Calculated properties

Q: What does RPBE on rescaled rev-vdW-DF2 geometries give for Ru in place of one Pd atom 2.3 Å below the Pd(111) surface (remark: the same calculation in rev-vdW-DF2 missed its lab check on pure metals; magnetic, but relaxed without spin)?
A: The energy to replace one palladium atom with ruthenium using the elemental solids as reservoirs is 0.50 eV and the segregation energy E_seg with respect to the same type of site at a depth of 4.5 Å (negative if this site is favoured) is -0.05 eV.

Q: What does r2SCAN+rVV10 on rescaled rev-vdW-DF2 geometries give for the (110) face of rhodium with one tungsten atom incorporated substitutionally in its first atomic layer (remark: the same calculation in rev-vdW-DF2 missed its lab check on pure metals)?
A: The energy to replace one rhodium atom with tungsten using the elemental solids as reservoirs is -0.42 eV and the segregation energy E_seg with respect to the same type of site at a depth of 5.2 Å (negative if this site is favoured) is 0.66 eV.

Task: estimate the rev-vdW-DF2 result for O substituting for one Al atom at a depth of 2.9 Å in Al-terminated NiAl(100) (relaxed O position: off-site) (remark: this method missed its lab check on pure metals; the clean slab may be magnetic; run without spin, though it may be magnetic; metastable, as a structure with a displaced host atom lies lower).
Answer: ΔE for host + H₂O(g) → host with O replacing one Al + H₂(g) + Al(s) 2.14 eV

Q: What does BEEF-vdW on rescaled rev-vdW-DF2 geometries give for Si-terminated IrSi(011) with one Si atom in the surface plane replaced by C (axis convention b < a < c) (remark: the same calculation in rev-vdW-DF2 missed its lab check on pure metals)?
A: The substitution energy of C for Si (C referenced to gas-phase CH₄ minus 2 H₂, Si to solid Si) is 4.03 eV and the segregation energy E_seg with respect to the same type of site at a depth of 4.5 Å (negative if this site is favoured) is -1.08 eV.

Task: estimate the BEEF-vdW on rescaled rev-vdW-DF2 geometries result for one Ni atom filling a single Al vacancy 2.1 Å beneath the Al/Co-terminated (110) facet of CoAl (remark: the same calculation in rev-vdW-DF2 missed its lab check on pure metals; magnetic, but relaxed without spin).
Answer: substitution energy E_sub (Ni from FM bulk Ni, Al to bulk Al) 1.69 eV and segregation energy E_seg with respect to the same type of site at a depth of 4.1 Å (negative if this site is favoured) -0.09 eV

Q: What does rev-vdW-DF2 give for Si-terminated PtSi(011) with one Si atom in the surface plane replaced by Mo (lattice parameters b < a < c, Mo moves off the lattice site on relaxation) (remark: this method missed its lab check on pure metals)?
A: The energy to replace one silicon atom with molybdenum using the elemental solids as reservoirs is 2.92 eV and the segregation energy E_seg with respect to the same type of site at a depth of 5.1 Å (negative if this site is favoured) is -0.23 eV.

Q: What does rev-vdW-DF2 give for Ru in place of one Al atom 2.8 Å below the Al-terminated RuAl(100) surface (remark: this method missed its lab check on pure metals; magnetic, but relaxed without spin)?
A: The energy to replace one aluminum atom with ruthenium using the elemental solids as reservoirs is 2.32 eV.

Q: What does rev-vdW-DF2 give for one Ga atom filling a single Al vacancy 4.9 Å beneath the Al/Sc-terminated (111) facet of Al₃Sc (remark: this method missed its lab check on pure metals)?
A: The E_subst for Ga replacing Al, with μ(Ga) = E(GaH₃, gas) − (3/2)E(H₂, gas) and μ(Al) = E(solid Al) per atom is -1.59 eV.

Task: estimate the RPBE on rescaled rev-vdW-DF2 geometries result for Sn_Ta in TaSi₂(10-12) (Si-terminated, site depth 3.3 Å) (remark: the same calculation in rev-vdW-DF2 missed its lab check on pure metals; metastable, as a structure with a displaced host atom lies lower).
Answer: ΔE_sub for host + α-Sn(s) → Sn-substituted host + Ta(s) 4.30 eV

Task: estimate the r2SCAN+rVV10 on rescaled rev-vdW-DF2 geometries result for Al-terminated Al₃Ti(110) with one Al atom in the surface plane replaced by Ga (remark: the same calculation in rev-vdW-DF2 missed its lab check on pure metals).
Answer: E_subst for Ga replacing Al, with μ(Ga) = E(GaH₃, gas) − (3/2)E(H₂, gas) and μ(Al) = E(solid Al) per atom -1.80 eV and segregation energy E_seg with respect to the same type of site at a depth of 5.4 Å (negative if this site is favoured) -0.25 eV

Task: estimate the RPBE on rescaled rev-vdW-DF2 geometries result for Br substituting for one Si atom at a depth of 4.5 Å in Si-terminated CoSi₂(111) (remark: the same calculation in rev-vdW-DF2 missed its lab check on pure metals; the thin clean slab is slightly more stable with its upper planes slid).
Answer: incorporation energy of Br in place of Si (Br supplied by gaseous HBr minus ½ H₂, displaced atom going to crystalline Si) 3.69 eV and segregation energy E_seg with respect to the same type of site at a depth of 6.1 Å (negative if this site is favoured) -0.01 eV

Q: What does rev-vdW-DF2 give for a substitutional W impurity at a lattice site 4.6 Å beneath the (100) surface of Mo (remark: this method missed its lab check on pure metals)?
A: The energy to replace one molybdenum atom with tungsten using the elemental solids as reservoirs is 0.02 eV.

Task: estimate the r2SCAN+rVV10 on rescaled rev-vdW-DF2 geometries result for a single B-for-Si substitution 0.5 Å deep in the Si/Ti-terminated C54-TiSi₂(131) slab (crystal axes a, b, c in order of increasing length) (remark: the same calculation in rev-vdW-DF2 missed its lab check on pure metals; a host atom moved far off its site).
Answer: E_subst for B replacing Si, with μ(B) = E(BH₃, gas) − (3/2)E(H₂, gas) and μ(Si) = E(solid Si) per atom -0.27 eV and segregation energy E_seg with respect to the same type of site at a depth of 4.6 Å (negative if this site is favoured) -0.98 eV

Task: estimate the r2SCAN+rVV10 on rescaled rev-vdW-DF2 geometries result for O in place of one Cu atom 1.2 Å below the Cu(110) surface (O relaxes off the site) (remark: the same calculation in rev-vdW-DF2 missed its lab check on pure metals; metastable, as a structure with a displaced host atom lies lower).
Answer: ΔE for host + H₂O(g) → host with O replacing one Cu + H₂(g) + Cu(s) 0.91 eV and segregation energy E_seg with respect to the same type of site at a depth of 3.7 Å (negative if this site is favoured) -1.69 eV

Q: What does rev-vdW-DF2 give for S substituting for one Si atom at a depth of 4.1 Å in Si-terminated NbSi₂(10-12) (remark: this method missed its lab check on pure metals)?
A: The ΔE for host + H₂S(g) → host with S replacing one Si + H₂(g) + Si(s) is 0.19 eV.

Q: What does rev-vdW-DF2 give for substitutional Mo on the Rh site 0.8 Å below the Si-terminated (011) surface of MnP-type RhSi (axis convention b < a < c) (remark: this method missed its lab check on pure metals)?
A: The energy to replace one rhodium atom with molybdenum using the elemental solids as reservoirs is 2.29 eV and the segregation energy E_seg with respect to the same type of site at a depth of 3.3 Å (negative if this site is favoured) is 0.37 eV.

Q: What does rev-vdW-DF2 give for N in place of one Mo atom 2.3 Å below the Mo/Si-terminated tetragonal MoSi2(110) surface (N relaxes off the site) (remark: this method missed its lab check on pure metals; metastable, as the impurity lies over 1 eV lower away from the site)?
A: The E_subst for N replacing Mo, with μ(N) = E(NH₃, gas) − (3/2)E(H₂, gas) and μ(Mo) = E(solid Mo) per atom is 4.77 eV and the segregation energy E_seg with respect to the same type of site at a depth of 4.6 Å (negative if this site is favoured) is -0.09 eV.

Task: estimate the rev-vdW-DF2 result for C substituting for one Al atom at a depth of 2.7 Å in Al-terminated γ-TiAl(110) (Miller indices in the 4-atom cell setting, C relaxes out of the substitutional position) (remark: this method missed its lab check on pure metals; metastable, as a structure with a displaced host atom lies over 1 eV lower).
Answer: substitution energy of C for Al (C referenced to gas-phase CH₄ minus 2 H₂, Al to solid Al) 2.88 eV and segregation energy E_seg with respect to the same type of site at a depth of 5.5 Å (negative if this site is favoured) -0.17 eV

Task: estimate the BEEF-vdW on rescaled rev-vdW-DF2 geometries result for one N atom filling a single Co vacancy 0.9 Å beneath the Co/Si-terminated (100) facet of CoSi (relaxed N position: off-site) (remark: the same calculation in rev-vdW-DF2 missed its lab check on pure metals; the clean slab may be magnetic; metastable, as the impurity lies over 1 eV lower away from the site).
Answer: substitutional formation energy E_f (μ_N from gaseous NH₃ minus 3/2 H₂, μ_Co from ferromagnetic solid Co) 3.09 eV

Q: What does PBEsol on r2SCAN geometries give for Ir on W's site in amorphous WSi2 (mean over sites) (remark: not checked against measurements; a learned potential made the glass)?
A: The energy of substitution with Ir and W chemical potentials taken from the bulk elements is -0.59 eV.

Task: estimate the rev-vdW-DF2 result for Al-terminated Al₃Ta(110) with one Al atom in the surface plane replaced by In (remark: this method missed its lab check on pure metals).
Answer: E_subst for In replacing Al, with μ(In) = E(InH₃, gas) − (3/2)E(H₂, gas) and μ(Al) = E(solid Al) per atom -1.95 eV and segregation energy E_seg with respect to the same type of site at a depth of 5.3 Å (negative if this site is favoured) -0.92 eV

Task: estimate the RPBE on rescaled rev-vdW-DF2 geometries result for Ni substituting for one Si atom at a depth of 3.2 Å in Si-terminated Mo₃Si(110) (remark: the same calculation in rev-vdW-DF2 missed its lab check on pure metals).
Answer: substitution energy E_sub (Ni from FM bulk Ni, Si to bulk Si) 1.06 eV

Task: estimate the r2SCAN+rVV10 on rescaled rev-vdW-DF2 geometries result for a substitutional F impurity at a lattice site 3.0 Å beneath the (10-10) surface of Ru (remark: the same calculation in rev-vdW-DF2 missed its lab check on pure metals).
Answer: incorporation energy of F in place of Ru (F supplied by gaseous HF minus ½ H₂, displaced atom going to crystalline Ru) 4.38 eV and segregation energy E_seg with respect to the same type of site at a depth of 4.6 Å (negative if this site is favoured) 0.00 eV

Q: What does rev-vdW-DF2 give for one C solute atom at a substitutional site 2.0 Å under the FM Ni(111) surface (relaxed C position: off-site) (remark: this method missed its lab check on pure metals)?
A: The C-for-Ni replacement energy (reservoirs: gaseous CH₄ minus 2 H₂, ferromagnetic bulk Ni) is 2.75 eV and the segregation energy E_seg with respect to the same type of site at a depth of 4.0 Å (negative if this site is favoured) is -0.38 eV.